Calculated properties

Calculations on CsI2Br (Pnma) with r²SCAN+rVV10 yield a largest phonon frequency in the Brillouin zone of 178 cm⁻¹, an ωLO,max at Γ of 178 cm⁻¹, a mean phonon frequency of 71 cm⁻¹, a Debye temperature from the mean phonon frequency of 136 K, a largest phonon DOS gap of 23 cm⁻¹ and a ZPE of 13.2 meV per atom.

With DFT-r2SCAN, we obtain for BeAg₂GeO₄ (I-4) a static dielectric constant of 10.4.

Calculations on 6R-CaSi2 (R-3m) with DFT-r2SCAN yield a mean onsite force constant of the calcium atoms of 75 N/m and a mean onsite force constant of the silicon atoms of 153 N/m.

With DFT-r2SCAN, we obtain for PdZnMgO₄ (Imma) an E_f of -1.59 eV/atom.

With r²SCAN + SOC, we obtain for SnP₂Se₃S₃ (R3) (remark: The undoped crystal's own electrons and holes change the coefficient by 10 μV/K or more up to 10¹⁸ per cm³ at 900 K, and the second set's often at heavier doping and lower temperature too. Those values hang on the gap, and on giving electrons and holes the same relaxation time. r2SCAN usually makes a gap too narrow. HSE06 gives these bands a gap of 1.51 eV) an undoped Seebeck coefficient at 600 K of -251 μV/K and an undoped Seebeck coefficient at 900 K of -118 μV/K.

Calculations on In₄ZnP₄S (R3m) with HSE06 + SOC yield an undoped conductivity σ divided by scattering time τ at 900 K of 0.00089 ×10¹⁸ per Ω m s.

Calculations on HgSrO₂ (R-3m) (at T = 300 K) with DFT-r2SCAN yield a lattice contribution to the thermal conductivity parallel to a of 10 W m⁻¹ K⁻¹, a lattice thermal conductivity along [010] of 10 W m⁻¹ K⁻¹ and a lattice thermal conductivity along [001] of 18 W m⁻¹ K⁻¹.

Calculations on BiSnBS4 (P21) (at 300 K) with r²SCAN+rVV10 yield a phononic part of the thermal conductivity of 0.81 W m⁻¹ K⁻¹, a phonon thermal conductivity of the isotopically pure crystal of 0.82 W m⁻¹ K⁻¹, a κL at 100 nm grain size of 0.67 W m⁻¹ K⁻¹, a lattice thermal diffusivity of 0.53 mm²/s, an isochoric heat capacity per unit volume of 1.52 MJ/(m³ K) and a heat-capacity-weighted anharmonic linewidth-to-frequency ratio in percent of 4.0.